DFT results

- WTeMo2O12 (No. 107): PBE (remark: doubtful: the cell and its end members may not have kept one structure) energy of mixing from WMoO6 and TeMoO6 in the P4mm structure 1.813 meV/atom